Calculated properties

ordered HgS0.6Se0.4 (Cm) by r2SCAN → density 7.585 g/cm³, mean distance to the nearest neighbour 2.587 Å, lattice constant a 14.17 Å, lattice constant b 4.271 Å, lattice constant c 10.46 Å, β of the conventional cell 119.6 °
AgF2H (R-3m), +2% biaxial strain parallel to (0001), zero out-of-plane strain by HSE06 → theoretical smallest direct gap 3.572 eV
CaBi2HfO6 (R3) by TASK → theoretical band gap 4.43 eV
Ti4RuPd (P4/mmm) by HSE06 (remark: doubtful: it includes the strain energy of another functional's geometry) → energy of formation -0.58 eV/atom
La2AgPb (Fm-3m) by optB86b-vdW → elastic constant C44 22.63 GPa, Poisson's ratio (Hill average) 0.375, longitudinal speed of sound in a polycrystal 2.988 km/s, transverse speed of sound in a polycrystal 1.335 km/s, elastic Debye temperature 145.2 K
Pd4CoNiIn6 (I4/mmm) by HSEsol → volume 16.4 Å³/atom
Al4PAsSb2 (Cm), +1.5% [001] uniaxial strain by mBJ (remark: doubtful) → mean electron mass 0.39 m_e
BiY2FeO6 (R3) by r2SCANh (remark: not the ground state) → volume 13.8 Å³/atom
Ti4TaCrC4 (P3m1) by LDA (remark: doubtful) → largest spin moment on one atom 0.000 μB
B7NP6 (I-4m2) by r2SCAN → energy of formation -0.40 eV/atom
Pb4SSe2Te (C2/m) by PBEsol (remark: doubtful) → mean electron mass 0.11 m_e
Nb2TaSiGe5 (C2), -1.2% biaxial strain in the (001) plane by PET-OMat-S (machine-learned potential) → volume 15.9 Å³/atom
Al2S3 (I41md) by mBJ+SOC → hole mass (harmonic mean over directions) 1.105 m_e
Ag3BiSe4 (Pmn21) by WC → density of states within about 0.4 eV of the Fermi level 0.597 states/eV per atom
Fe7Pt9 (I4/mmm) by EAM (force field) (remark: not the ground state; doubtful: it relaxed to a cell whose proportions differ from the given one's by over 8%) → shear modulus (Hill average) 62.26 GPa, Young's modulus (Hill average) 171.2 GPa, elastic constant C11 280.5 GPa, elastic constant C12 204.4 GPa, elastic constant C13 205.1 GPa, elastic constant C33 264.0 GPa
La3In4Ge2 (C2/m), -3% (001) biaxial strain by HSE06 → theoretical band gap 0.00 eV